TiSn3Se8 (Cmmm), external pressure of 1 GPa / PBEsol (remark: doubtful: the cells may differ in a second way, such as a distortion that only some of them made, so their differences needn't come from the stated change) / mean distance between the titanium site and the 8 closest atoms: 2.593 angstrom
CdTe, strained +4.5% in shear between [110] and [001] / MS2 / calculated energy gap: 0.90 eV [experiment: unstrained CdTe (F-43m): band gap 1.49 eV (300 K)]